Simulation summary

* (0001) Ga2ZnAu2 surface (P-3m1, No. 164), 5.3 Å thick: r²SCAN calculated bandgap 0.00 eV
* Y2MgSe3, (001) film, ~9 Å thick, indexed on the ordered crystal's axes, outermost Y replaced by Sc: PBEsol calculated bandgap 0.00 eV
* ScZr3S (Pm-3m): LDA (VWN) calculated bandgap 0.00 eV
* (1 0 0) Ni4YSb2 surface (P4_2/mnm, No. 136), 11.1 Å thick: optPBE-vdW calculated bandgap 0.00 eV
* (0 1 0) CuAg5 surface (Amm2, No. 38), 5.6 Å thick: HSE12 calculated bandgap 0.00 eV
* (11-20) W2Zr2C3 surface (R-3m, No. 166), 4.7 Å thick: HSE06 calculated bandgap 0.00 eV
* PtCu2 (I41/amd), (001) surface, 16.7 Å film: HSE12s calculated bandgap 0.00 eV
* (11-20) Ga2In2N3As surface (P3m1, No. 156), 8.9 Å thick: HSE06 calculated bandgap 0.52 eV
* Ru2ZrSi2, (100) film, ~8 Å thick, indexed on the ordered crystal's axes, outermost Ru replaced by Ni: HSE06 calculated bandgap 0.00 eV
* (1 0 0) Ni2YSb2 surface (P4/nmm, No. 129), 6.5 Å thick: HSE06 calculated bandgap 0.00 eV
* Bi2PoSe2 (R3m, No. 160): r2SCAN+D3(BJ) calculated bandgap 0.51 eV
* AuRhSr2N (P4/mmm, No. 123): PBEsol calculated bandgap 0.00 eV